Simulation summary

With r²SCAN+rVV10, we obtain for a free-standing (001) slab of polar orthorhombic (Pca21) ZrO₂ with 6 cation layers (c-axis polarization, 1×2 cell (53 Å²) containing 1 O vacancy and 1 Ba in place of Zr, the dopants in the outermost cation plane on the P− side, with 2 OH⁻ adsorbed on P+ and 2 H⁺ on P−) (remark: not checked against measurements; includes a lasting rearrangement of the host) a site-averaged barium effective coordination number of 6.0, an average bond length around barium of 2.740 Å, a mean QTAIM charge of Ba of 1.63 e, a minimum distance between Ba and the oxygen vacancy of 2.65 Å and an average change in bond vectors far from the dopants of 0.01 Å.